Calculated properties

Ba$_2$NiHg (No. 160) / r²SCAN / enthalpy of formation -0.19 eV atom⁻¹
MgZn$_3$S$_4$ (No. 156) / vdW-DF-cx / enthalpy of formation -1.14 eV atom⁻¹
Cs$_4$Cu$_2$AuAg (No. 25) / SCAN+rVV10 (remark: doubtful: it includes the strain energy of another functional's geometry) / enthalpy of formation 0.07 eV atom⁻¹
Ti$_2$VAlN$_2$ (No. 44) / PET-OMat-S (machine-learned potential) / enthalpy of formation -0.94 eV atom⁻¹
BaGa$_2$B$_2$O$_7$ (No. 155) / SevenNet-0+D3(BJ) (machine-learned potential) / enthalpy of formation -2.39 eV atom⁻¹
Rb$_4$Au$_4$Se$_3$S (No. 44) / PBEsol / enthalpy of formation -0.69 eV atom⁻¹
Zr$_4$PdAg (No. 65) / r²SCAN / enthalpy of formation -0.30 eV atom⁻¹
HfZr$_2$Ir$_6$Pt$_3$ (No. 12) / HSE06 / enthalpy of formation -1.01 eV atom⁻¹
Cs$_2$Pb$_2$Br$_3$Cl$_3$ (No. 8) / HSE06 / enthalpy of formation -1.53 eV atom⁻¹
TiVMoIr (No. 216) / PBEsol / enthalpy of formation -0.54 eV atom⁻¹
SrCa2Zn2 (Cmmm) / HSE06 / enthalpy of formation -0.16 eV atom⁻¹
BaLa$_2$Co (No. 160) / RPA@r2SCAN / enthalpy of formation 0.11 eV atom⁻¹
YScHf (No. 107) / HSE06 (remark: doubtful: it includes the strain energy of another functional's geometry) / enthalpy of formation 0.16 eV atom⁻¹
HfPt$_5$Al (No. 123) / PBEsol / enthalpy of formation -0.95 eV atom⁻¹
triclinic BiTaO$_4$ / HSE06 / enthalpy of formation -2.25 eV atom⁻¹
Sc$_5$Co$_4$Pt (No. 123) / r²SCAN / enthalpy of formation -0.54 eV atom⁻¹
Mg₄Ca₄SeSTe₆ (#6) / PET-MAD-S 1.6 (machine-learned potential) / enthalpy of formation -1.51 eV atom⁻¹
CuZn$_3$Te$_4$ (No. 215) / PBEsol / enthalpy of formation -0.27 eV atom⁻¹
Na$_2$Al$_2$S$_3$Te (No. 5) / r²SCAN / enthalpy of formation -1.28 eV atom⁻¹
Hf$_4$RhCd (No. 123) / PBEsol / enthalpy of formation -0.36 eV atom⁻¹
rhombohedral ZnIn2S4 (R3m) / rVV10 / enthalpy of formation -0.69 eV atom⁻¹
Na3Ir3SeS5 (Cm) / PET-OMAD-S (machine-learned potential) / enthalpy of formation -0.71 eV atom⁻¹
Sb$_3$Ga$_2$As$_5$ (No. 160) / PBEsol / enthalpy of formation 0.08 eV atom⁻¹
Mg$_2$Zn$_3$HgO$_6$ (No. 5) / LDA / enthalpy of formation -1.72 eV atom⁻¹
ScRh$_2$NiB (No. 123) / PET-OMat-S (machine-learned potential) / enthalpy of formation -0.70 eV atom⁻¹
fluorite-type PtSn2 (Fm-3m) / PBEsol / enthalpy of formation -0.49 eV atom⁻¹
Al$_3$W$_2$V (No. 123) / HSE06 (remark: doubtful: the cell isn't fully relaxed) / enthalpy of formation 0.20 eV atom⁻¹
Zr$_3$HfCN$_3$ (No. 38) / r²SCAN / enthalpy of formation -1.76 eV atom⁻¹
Be$_3$MgS$_3$Se (No. 156) / SevenNet-0+D3(BJ) (machine-learned potential) / enthalpy of formation -1.08 eV atom⁻¹
Ba$_4$AsSe$_2$Br (No. 10) / HSE06 / enthalpy of formation -2.03 eV atom⁻¹
CsInCl$_3$ (No. 225) / SCAN+rVV10 / enthalpy of formation -1.75 eV atom⁻¹
LaSc2Zn (P4/mmm) / HSE06 (remark: doubtful: it includes the strain energy of another functional's geometry) / enthalpy of formation -0.15 eV atom⁻¹